First-principles data

We ran r2SCAN+rVV10 on CeAcN₂I [#11] and found that its mean net atomic charge of Ce from Bader analysis is 1.97 e, its mean net atomic charge of Ac from Bader analysis is 2.01 e, its mean net atomic charge of N from Bader analysis is -1.60 e and its mean net atomic charge of I from Bader analysis is -0.77 e.